According to HSE06, langasite Ba3Co3(TeO6)(PO4)2 has a computed direct band gap of 4.25 eV and a computed band-gap energy (incl. SOC) of 4.21 eV.

According to r2SCAN, monoclinic Pd4AgSb (space group C2/m, #12) has a ρλ along the worst axis of 17.6 ×10⁻¹⁶ Ω m².

At the r2SCAN+rVV10 level, orthorhombic BaMgAs2 (space group Fmm2, #42) shows a N(EF) of 0.034 per eV per atom.

According to r2SCAN, YWN3 (space group Pm) has a density of states effective mass for electrons of 0.56 mₑ, an effective density of states in the conduction band at 300 K of 1e+19 cm^-3, an energy separation between the two lowest conduction bands of 2.15 eV, an effective mass of holes of 0.62 mₑ, a m*_DOS,h of 0.74 mₑ and a VB effective density of states at 300 K of 1.6e+19 cm^-3.

According to r2SCAN, monoclinic La3Pt2Ga4 (space group C2/m, #12) has a formation energy from the elements of -0.95 eV atom⁻¹.

At the r2SCAN level, monoclinic Nd2(HPO3)3·H2O (space group P2_1/c, #14) shows a me* at 24° from the (100) plane normal of 4.4 mₑ, a me* along b of 9.8 mₑ and an electron mass 3° off the [10−1] direction of 47 mₑ.

According to r2SCAN+U+rVV10 shifted to the HSE06 gap, tetragonal Tl2VBr5Cl (space group I4mm, #107) has a computed absorption threshold measured from the band-gap energy of 0.08 eV, a photon energy at which the direct absorption coefficient reaches 10 μm⁻¹ of 2.09 eV, a direct-transition absorption coefficient α(589 nm) of 11 per μm and an ideal PCE at 0.5 μm absorber thickness (direct transitions only) of 28.0 %.

At the r2SCAN+rVV10 level, Sr4CaSe5 (space group I4/mmm) shows a C11 of 87.6 GPa, a C12 of 40.1 GPa, a C13 of 15.5 GPa, a C33 of 113 GPa, a C44 of 23.8 GPa and a C66 of 48.5 GPa.

At the r2SCAN level, orthorhombic Zr6Ru5Pd (space group Immm, #71) shows a number of 4d electrons per zirconium atom in filled states of 2.9, a Zr 4d-band center vs. EF (occupied states) of -2.93 eV, a number of 4d electrons per ruthenium atom in filled states of 7.4, a Ru 4d-band center vs. EF (occupied states) of -2.79 eV, a number of 4d electrons per palladium atom in filled states of 9.2 and a Pd 4d-band center vs. EF (occupied states) of -4.10 eV.

According to r2SCAN+U+rVV10, monoclinic KTiSn2Cl8 (space group P2/m, #10) has a mh* at 6° from [101] of 4.7 mₑ, a mh* at 8° from [10−1] of 40 mₑ and a hole eff. mass (b direction) of 40 mₑ.

According to r2SCAN, tetragonal Sc4Pt5Zn (space group P4/mmm, #123) (remark: metallic, and in good metals electrons carry most of the heat) has a Pugh ratio (K/G) of 3.49, a longitudinal acoustic velocity of 4.25 km s⁻¹, a sound velocity vT (shear mode) of 1.93 km s⁻¹, a mean sound velocity vm of 2.18 km s⁻¹, a Debye temperature TD of 252 K and a κ_min of 0.68 W/m-K.

At the r2SCAN+rVV10 level, cubic RhBi3 (space group Im-3, #204) shows a PDOS(EF) of rhodium 4d orbitals per eV per atom of Rh of 0.027, a PDOS(EF) of bismuth 6s orbitals per eV per atom of Bi of 0.003 and a PDOS(EF) of bismuth 6p orbitals per eV per atom of Bi of 0.061.